crystal & system & method & remark & initial-state indium 1s core-electron binding energy minus its mean value in the film without defects [eV] & initial-state In 1s core-level binding energy shift relative to the same atom in the defect-free structure [eV] \\
\hline
amorphous oxide of In and Ga in the atomic ratio 2:1 & In atom (bonded to 5 O; to 6 O without the defect; 2.34 Å from the defect) at an O vacancy holding one H (charge -1; as H on metal; the missing O was bonded to 4 In; nearest metals In at 2.1 Å, In at 2.2 Å, In at 2.3 Å, In at 2.4 Å and Ga at 2.7 Å) & r2SCAN & not checked against measurements; a learned potential made the glass; it may ionize in a larger cell; metals trap two of the electrons, and in HSE06 such forms are almost never as stable as charge +1; without the cell's charged background, about 0.2 eV higher per unit of positive charge; with the core hole its sign may differ & 0.58 & 0.51 \\